First-principles data

r²SCAN+rVV10 run on clean Si(001)-2×1, reaction SbH3(g) → SbH2* + H* (dissociative adsorption) at neighbouring atoms of two dimers in one row (bare Si and bare Si), 2.36 nm² cell (remark: not checked against measurements) finished: adsorption energy before reaction (negative if bound) = -0.66 eV
rev-vdW-DF2//r²SCAN+rVV10 run on hydroxylated α-cristobalite SiO2(101) with 4.9 single silanols per nm², reaction O-H* + SiH(NMe2)3 → O-SiH(NMe2)2* + HNMe2 (first ligand exchange), 1.63 nm² surface cell (remark: not checked against measurements) finished: adsorption energy before reaction (negative if bound) = -0.86 eV, reaction energy ΔE, separated reactants → separated products = -1.09 eV, best-site reaction energy including product desorption, from separated reactants to separated products (best of the sites found) = -1.14 eV, reaction energy to the adsorbed product state, referenced to the separated reactants, before desorption = -1.33 eV, E_des of the gaseous product = 0.24 eV
RPBE//r²SCAN+rVV10 run on (2×1) phase of H-covered Si(001), reaction Si2H6(g) + H* → Si2H5* + H2(g) (exchange with a surface group; the molecule's Si atom gives one of its own H atoms to the leaving group, and takes the surface's) at a surface Ge atom next to Ge, 2.36 nm² surface cell (remark: not checked against measurements) finished: adsorption energy before reaction (negative if bound) = 0.39 eV, reaction energy ΔE, separated reactants → separated products = 0.04 eV, reaction energy to the adsorbed product state, referenced to the separated reactants, before desorption = 0.11 eV, E_des of the gaseous product = -0.07 eV
r²SCAN+rVV10 run on clean (0001)-oriented β-Si3N4 surface, etch step HCl(g) → Cl (on 1 Si) + H (on 1 N) (HCl splitting its H-Cl bond, starting over Si and N), 1.50 nm² surface cell (remark: not checked against measurements; the surface is metastable, as it has a lower form) finished: reactant adsorption energy (negative if bound) = -0.78 eV, E_rxn (product minus isolated reactants) = -3.65 eV
ωB97M-V//r²SCAN+rVV10 run on otherwise H-covered 4H-SiC(11-20), reaction SiHCl3(g) → SiCl3* + H* (dissociative adsorption; SiCl3 goes to the Si atom and H to the C atom) at two bonded surface atoms (bare Si and bare C), 1.07 nm² cell (remark: not checked against measurements) finished: adsorption energy before reaction (negative if bound) = -0.64 eV, energy change on going from the separated reactants to the product = -3.07 eV
HSE06-D3(BJ)//r²SCAN+rVV10 run on aminated monoclinic HfO2(001), with 3.8 bridging NH2 and 3.8 bridging OH per nm², reaction N-H* + HfCl4 → N-HfCl3* + HCl (first ligand exchange), 1.06 nm² cell (remark: not checked against measurements) finished: adsorption energy before reaction (negative if bound) = -2.65 eV, best-site reaction energy including product desorption, from separated reactants to separated products (best of the sites found) = -1.26 eV